ScNi₂In (space group Immm, #71) / TM / density of states N(E) averaged over approximately EF ± 0.4 eV 0.677 states/eV per atom
WMo₂ (space group P1̄, #2) / DFT-r2SCAN / density of states N(E) averaged over approximately EF ± 0.2 eV 0.514 states/eV per atom
Mo2Si3C5 (space group R3m) / optB88-vdW / density of states N(E) averaged over approximately EF ± 0.2 eV 0.338 states/eV per atom
HgCdSe₂ (space group R3m, #160) / Stillinger-Weber (force field) / lowest optical phonon frequency at Γ (imaginary shown as negative) 36.59 cm-1
Zr₂Ir₃In₂ (space group R3̄m, #166) / DFT-r2SCAN / cell parameter a 4.609 Å / lattice parameter c 21.80 Å / volumetric mass density 12.28 g/cc / nearest-neighbor distance averaged over all atoms 2.755 Å
SrCaNb2N2O4 (space group I4mm) / Hartree-Fock / maximum zone-centre vibrational frequency of the computational cell 1043 cm-1
MgGeSnS₃ (space group P3m1, #156) / DFT-PBEsol / calculated direct gap Eg,dir 0.295 eV
YAu₂Ge₂ (space group I4/mmm, #139), at 3 GPa / DFT-r2SCAN / cell parameter a 4.285 Å / lattice parameter c 10.48 Å / volumetric mass density 10.84 g/cc / nearest-neighbor distance averaged over all atoms 2.629 Å / shortest center-to-vertex distance in the Ge coordination polyhedron 2.366 Å / longest Ge bond length in the first coordination shell 2.579 Å